First-principles data

Crystal  Case  Method  Remark  Result
baddeleyite (zirconium dioxide)  N_O-Si_Zr pair, ground-state structure at each charge state q  hybrid DFT (HSE06)  the supercell may bias an open shell's anisotropy; its two charges lie on unlike sites or axes; not checked against measurements  CTL (+2/-1) referenced to the valence band edge, cell volume changed hydrostatically by +1.5% 2.295 eV; Fermi level above E_V at which the stable charge state changes between +2 and -1, with -2% biaxial strain in the (001) plane 2.322 eV; ε(+2/-1) − E_VBM under [100] uniaxial stress at -1% strain 2.306 eV
sphalerite (zinc sulphide)  Cl_S-Va_S pair, ground-state structure at each charge state q  hybrid DFT (HSE06)  the pair may not be bound; it may have changed its form; not checked against measurements  CTL (+3/+1) referenced to the valence band edge, cell volume changed hydrostatically by +1.5% 1.402 eV